compound	symmetry	method	formation enthalpy [eV per atom]
AgScSO5	C2/c	DFT (r2SCAN)	-1.97
BaAu2Ni	R-3m	MACE-MPA-0 (machine-learned potential)	-0.34